Task: estimate the r²SCAN ΔSCF on r²SCAN+rVV10 geometries result for a surface Co atom (bonded to H and 9 Co; level with the adsorbate-free surface's top heavy atom; one of 4 alike) beside reacted H2Se (split into Se (on Co) and 2 × H (on Co)) on bare Co(0001) (coverage 1.19 per nm²) (remark: its lab check passed, but had no case like this; other products may be lower; about the mean of a spin-split line).
Answer: ΔE$_{B}$(Co 2p3/2) relative to the substrate line -0.03 eV, Co 2p3/2 CLS in the initial-state approximation, relative to the substrate peak -0.06 eV and final-state (screening) contribution to the Co 2p3/2 binding energy shift from the substrate line 0.03 eV